Simulation summary

transition-state theory on ωB97M-V//r²SCAN+rVV10 predicts that the reaction O-H* + Ru(tmm)(CO)3 → O-Ru(CO)3(tmm·H)* (Ru(tmm)(CO)3 = tricarbonyl(trimethylenemethane)ruthenium) at a full inhibitor layer of trimethoxy(propyl)silane (bound by Si(nPr)(OMe)3 + H* → SiC5H13O2* + CH4O; 2.8 per nm²), less one molecule per cell, on amorphous SiO₂ with 4.1 OH/nm² (surface cell area 1.45 nm², p = 10 Pa) (remark: not checked against measurements; an unconfirmed saddle; one patch of a glass that a learned potential made; the slab has a lower form; with estimated vibrations) has an Arrhenius activation energy for reaction from the adsorbed state (250 °C) of 1.53 eV, a log10(k/s⁻¹) from the adsorbed state at 250 °C of -2.6, a lg(k_rev/s⁻¹), T = 250 °C of 1.7 and a base-10 logarithm of the per-site forward rate in s⁻¹ at 250 °C, assuming no reverse reaction of -8.6.